Calculations on Cs2GaVCl6 in Fm-3m, no. 225 with HSE06 hybrid DFT yield a theoretical band-gap energy of 2.04 eV. With HSE06 hybrid DFT, we obtain for Cs3Li2PuBr9 in P-3m1 a theoretical band-gap energy of 1.41 eV. Calculations on Rb2AgAsS4 in P-1 with HSE06 hybrid DFT yield a theoretical band-gap energy of 2.67 eV. With HSE06 hybrid DFT, we obtain for Cs3RbK2As2 in P3m1, no. 156 a theoretical band-gap energy of 0.63 eV. Calculations on LaSiBO5 stillwellite in P3121, no. 152 with HSE06 hybrid DFT yield a theoretical band-gap energy of 7.10 eV. Calculations on Ca2Bi2O7 in Imma, no. 74 with HSE06 hybrid DFT yield a theoretical band-gap energy of 1.90 eV. Calculations on Tl2ZnPdF6 in P4/mmm, no. 123 with r2SCAN meta-GGA yield a theoretical band-gap energy of 1.88 eV. Calculations on MgTaZn2 in P4/mmm, no. 123 with r2SCAN meta-GGA yield a theoretical band-gap energy of 0.00 eV. Calculations on Mg2Sb in C2/m, no. 12 with HSE06 hybrid DFT yield a theoretical band-gap energy of 0.00 eV. Calculations on NpAm2O6 in P-3m1, no. 164 with HSE06 hybrid DFT yield a theoretical band-gap energy of 0.00 eV. Calculations on ZnBeTe2 in Pmn21, no. 31 with GW (G0W0@r2SCAN) yield a theoretical band-gap energy of 3.02 eV. With HSE06 hybrid DFT, we obtain for Sr3In2F12 in P4/mbm, no. 127 a theoretical band-gap energy of 7.12 eV.